First-principles data

An O atom (bonded to 2 In, 1 Ga and 1 Zn; to 1 In, 1 Ga and 1 Zn without the defect; 3.87 Å from the defect) at an O vacancy holding one H (charge -1; as H on metal; the missing O was bonded to 2 In and 2 Zn; nearest metals Zn at 1.6 Å, Zn at 2.2 Å, In at 2.3 Å, In at 2.6 Å and Zn at 3.1 Å) in InGaZnO4 with an amorphous structure was studied in HSE06 on r2SCAN geometries (remark: such values missed their lab check; a learned potential made the glass; it may ionize in a larger cell; metals trap two of the electrons, and in HSE06 such forms are almost never as stable as charge +1; includes a lasting rearrangement of the glass), where its ¹⁷O C_Q equals 3.91 MHz.